Compound & Case & Theory & Remark & Result \\
\hline
dissociation of adsorbed SiH3SiH to adsorbed SiH3 and SiH on Sc/Si-terminated ScSi(010) (c < a < b setting) & - & harmonic transition-state theory on r²SCAN+rVV10//rev-vdW-DF2 & the same calculation in rev-vdW-DF2 missed its lab check on barriers; the saddle has no imaginary mode on a rigid slab & log10(k_1/s⁻¹), forward step, T = 200 °C 9.8; log10(k_1/s⁻¹), forward step, T = 300 °C 10.3; log10(k_1/s⁻¹), forward step, T = 400 °C 10.7; log10 of the reverse reaction rate per site in s⁻¹ at unit coverages and 300 °C 5.9 \\
reaction NiCp(NO)* → Ni(Cp)* + NO* on Ni/Si-terminated NiSi(111) precovered with 2.6 H per nm² & 1.16 nm² cell & harmonic transition-state theory on r²SCAN+rVV10//rev-vdW-DF2 & the same calculation in rev-vdW-DF2 missed its lab check on clean surfaces' barriers; the layer rearranges into a higher form than its reference, and a lower one may exist; may be too fast, as any rise to the separated fragments isn't counted & log10(k_1/s⁻¹), forward step, T = 200 °C 8.5; log10(k_1/s⁻¹), forward step, T = 300 °C 9.3; log10(k_1/s⁻¹), forward step, T = 400 °C 9.8; base-10 logarithm of the reaction probability per incident gas molecule at 300 °C, if not blocked by the layer 0.0 \\
the reaction AlCpI2* → AlCpI* + I* on Al-terminated Ni2Al3(10-11) & - & harmonic transition-state theory on r²SCAN+rVV10//rev-vdW-DF2 & the same calculation in rev-vdW-DF2 missed its lab check on barriers; an adsorbate's ring lies on the surface, and has nearly left its metal & log10(k_1/s⁻¹), forward step, T = 200 °C 11.2; log10(k_1/s⁻¹), forward step, T = 300 °C 11.5; log10(k_1/s⁻¹), forward step, T = 400 °C 11.8 \\
bond-breaking step that turns adsorbed HCHO into adsorbed CH2 plus oxygen adatom on Co/Si-terminated CoSi2(110) & - & harmonic transition-state theory on rev-vdW-DF2 & this method missed its lab check on barriers & log10(k_1/s⁻¹), forward step, T = 200 °C 6.8; log10(k_1/s⁻¹), forward step, T = 300 °C 7.9; log10(k_1/s⁻¹), forward step, T = 400 °C 8.6; log10 of the reverse reaction rate per site in s⁻¹ at unit coverages and 300 °C -3.9; log10 of the reactive sticking coefficient at 300 °C 0.0 \\
reaction ZrCl2* + H* → ZrCl* + HCl* on Al-terminated D023-ZrAl3(110) & - & harmonic transition-state theory on RPBE//rev-vdW-DF2 & a lower minimum lies just before the saddle & log10 k_fwd (s⁻¹ per site, unit coverages) at 200 °C -5.3; log10 k_fwd (s⁻¹ per site, unit coverages) at 300 °C -1.9; log10 k_fwd (s⁻¹ per site, unit coverages) at 400 °C 0.4 \\
CH3CH2OH(ad) → CH3CHOH(ad) + H(ad) on Cp/Ru(0001) (Cp precoverage 1.9 × 10¹⁴ cm⁻²) & 1.59 nm² cell & harmonic transition-state theory on RPBE//rev-vdW-DF2 & the reactant is unbound in this method, so this means little & log10(k_1/s⁻¹), forward step, T = 200 °C 4.5; log10(k_1/s⁻¹), forward step, T = 300 °C 5.9; log10(k_1/s⁻¹), forward step, T = 400 °C 6.9 \\
the reaction Ir(EtCp)(cod)* + O* → Ir(EtCp)* + cyclo[CH(O)CH2CH2CHCHCH2CH2CH]* on Ir(211) precovered with 7.7 O per nm² & 1.82 nm² cell, cod: 1,5-cyclooctadiene & harmonic transition-state theory on r²SCAN+rVV10//rev-vdW-DF2 & the same calculation in rev-vdW-DF2 missed its lab check on clean surfaces' barriers; the path may rise further; only an estimate, as no saddle converged; may be too fast, as any rise to the separated fragments isn't counted; further bonds break past the saddle & log10 k_fwd (s⁻¹ per site, unit coverages) at 200 °C -18.7; log10 k_fwd (s⁻¹ per site, unit coverages) at 300 °C -12.8; log10 k_fwd (s⁻¹ per site, unit coverages) at 400 °C -8.6 \\
CHOH* → HCO* + H* on Si-terminated HfSi(210) (b < c < a) & - & harmonic transition-state theory on optB88-vdW//rev-vdW-DF2 & the same calculation in rev-vdW-DF2 missed its lab check on barriers & log10(k_1/s⁻¹), forward step, T = 200 °C 6.1; log10(k_1/s⁻¹), forward step, T = 300 °C 7.3; log10(k_1/s⁻¹), forward step, T = 400 °C 8.1; log10 of the reverse reaction rate per site in s⁻¹ at unit coverages and 300 °C 1.7 \\
the reaction CHNH* → CH* + NH* on Al-terminated NiAl(100) & - & harmonic transition-state theory on RPBE//rev-vdW-DF2 & - & log10(k_1/s⁻¹), forward step, T = 200 °C 2.5; log10(k_1/s⁻¹), forward step, T = 300 °C 4.5; log10(k_1/s⁻¹), forward step, T = 400 °C 5.9; log10 of the reverse reaction rate per site in s⁻¹ at unit coverages and 300 °C 1.7 \\
Si2Cl6* → SiCl2SiCl3* + Cl* over Si-terminated NbSi2(10-12) in the presence of 3.9 CH3O per nm² & 1.53 nm² cell & harmonic transition-state theory on rev-vdW-DF2 & this method missed its lab check on clean surfaces' barriers; the surface itself rearranges; the layer rearranges into a higher form than its reference, and a lower one may exist; an adsorbed state may be short-lived; may be too fast, as any rise to the separated fragments isn't counted & log10(k_1/s⁻¹), forward step, T = 200 °C 6.4; log10(k_1/s⁻¹), forward step, T = 300 °C 7.5; log10(k_1/s⁻¹), forward step, T = 400 °C 8.3 \\
the reaction TaI2* → TaI* + I* on Al-terminated Al3Ta(110) precovered with 9.3 C per nm² & 1.4 nm² cell & harmonic transition-state theory on optB88-vdW//rev-vdW-DF2 & the same calculation in rev-vdW-DF2 missed its lab check on clean surfaces' barriers; the surface itself rearranges; the layer rearranges into a lower form than its reference; a pose with a barely broken bond is lower; an adsorbed state may be short-lived; the layer has a lower arrangement that the search missed; counts from the reactant's rearranged layer; the top may be too high, as its layer is in a higher form than the reactant's; the search may have missed a lower arrangement of the layer; may include a further rebuilding of the surface & log10(k_1/s⁻¹), forward step, T = 200 °C 6.9; log10(k_1/s⁻¹), forward step, T = 300 °C 7.8; log10(k_1/s⁻¹), forward step, T = 400 °C 8.4 \\
the reaction cyclo[C(CH3)CH2CH2CHCH]* → MeCpH* + H* on Rh(100) & MeCpH: 1-methylcyclopentadiene & harmonic transition-state theory on optB88-vdW//rev-vdW-DF2 & the same calculation in rev-vdW-DF2 missed its lab check on barriers & log10(k_1/s⁻¹), forward step, T = 200 °C 10.3; log10(k_1/s⁻¹), forward step, T = 300 °C 10.7; log10(k_1/s⁻¹), forward step, T = 400 °C 11.0; log10 of the reverse reaction rate per site in s⁻¹ at unit coverages and 300 °C 6.3 \\